Calculated properties

formula & space group & system & functional & remark & result \\
\hline
Ni2GeSi & No. 4 & (0 0 1) face, 4.6 Å thin film & DFT-PBEsol & - & surface energy 0.88 J/m² \\
zinc-blende BP & F-43m & neutral B interstitial, 54-atom cell, B-rich & PET-OMat-S (machine-learned potential) & - & formation energy 5.28 eV \\
CuInSnGeO6 & No. 146 & - & MACE-MPA-0 (machine-learned potential) & - & volume 11.9 Å³ per atom \\
cubic Cs3AlF6 & No. 225 & (1 1 0) face, 13.0 Å thin film & r²SCAN+rVV10 & - & electron affinity 0.99 eV \\
InGaSb2 & No. 1 & As substituting for Sb (As(Sb)) (next to 2 Ga and 2 In), site fraction 1/18 & PET-OMat-S+D3(BJ) (machine-learned potential) & - & substitution energy -0.26 eV \\
Ta4NbC5 & No. 166 & W substituting for Ta (W(Ta)) (site 1 of 2), 25% W substitution & DFT-PBE & - & lattice constant a 3.155 Å; lattice constant c 38.59 Å; mean distance from the doped site to its 6 nearest neighbours 2.206 Å; change in volume per atom -1.345 % \\
fcc Ti & - & neutral monovacancy (V(Ti)), 36-atom supercell & DFT-PBEsol & - & density of states within about 0.4 eV of the Fermi level 1.622 states/eV per atom \\
SnGeS2 & No. 11 & sheet, N = 2 layers & rev-vdW-DF2 & doubtful & cleavage energy 0.48 J/m² \\
ScNbSi2 & No. 31 & - & PET-OMat-S+D3(BJ) (machine-learned potential) & - & formation energy -0.79 eV per atom \\
NaCaHSiO4 & No. 4 & neutral Na self-interstitial (Na(i)), 32-atom supercell & revPBE & - & calculated widest gap near the Fermi level 4.695 eV; calculated gap between filled and empty levels 0.000 eV \\
Ru2Ir & No. 71 & - & MACE-MPA-0 (machine-learned potential) & - & volume 14.2 Å³ per atom \\
CdZnCl4 & No. 12 & - & MACE-MPA-0+D3(BJ) (machine-learned potential) & - & shear modulus (Hill average) 9.45 GPa; Young's modulus (Hill average) 24.75 GPa; Poisson's ratio (Hill average) 0.310 \\